Computed values

[DFT-r2SCAN] Ti₂Mo₃Si₄ (P2₁/c, No. 14): electronic density of states near the Fermi level (within about 0.4 eV) = 0.652 states/eV per atom
[DFT (LDA)] Al (P31m), Hg substituting for Al (site 1 of 4), 1 in 54: electronic density of states near the Fermi level (within about 0.4 eV) = 0.444 states/eV per atom
[DFT-HSE06] NiZnAl4 (I41/amd): electronic density of states near the Fermi level (within about 0.4 eV) = 0.251 states/eV per atom
[DFT-PBEsol] bcc chromium, Co substitutional, dopant: Co, 12.5% (remark: doubtful): electronic density of states near the Fermi level (within about 0.4 eV) = 0.756 states/eV per atom, electron spin polarization in an energy window around E_F = 20.10 %, total spin moment m_s of the cell = 2.674 Bohr magnetons, largest local magnetic moment (spin contribution) = 1.112 Bohr magnetons
[HSEsol] Sc₆As₂Te₃Se (C2/m, No. 12), neutral Se-on-As antisite, supercell of 36 atoms: electronic density of states near the Fermi level (within about 0.4 eV) = 0.398 states/eV per atom
[r2SCAN+SOC] RhPd₂Cu₅ (I4/mmm, No. 139), neutral missing Pd atom, supercell of 32 atoms: electronic density of states near the Fermi level (within about 0.4 eV) = 0.864 states/eV per atom
[optB88-vdW] SrMg₂Ag₂Sn₂ (R3̄m, No. 166), neutral Sr-on-Mg antisite, supercell of 28 atoms: electronic density of states near the Fermi level (within about 0.4 eV) = 0.266 states/eV per atom
[r2SCAN+SOC] TaV₅Rh₂ (P4̄m2, No. 115), neutral Rh-on-vanadium antisite (site 1 of 2), supercell of 32 atoms: electronic density of states near the Fermi level (within about 0.4 eV) = 0.915 states/eV per atom